Ge₃Si₃Sb₈ (Pm) | DFT-PBEsol | ΔHf 0.34 eV atom⁻¹
gallium aluminum nitride Ga₃AlN₄ (C2/m), on the lattice of Sc3AlN4 | DFT-PBEsol (remark: doubtful: the gap is so narrow that the bands may be inverted) | hole effective mass mh* harmonically averaged over directions 0.801 mₑ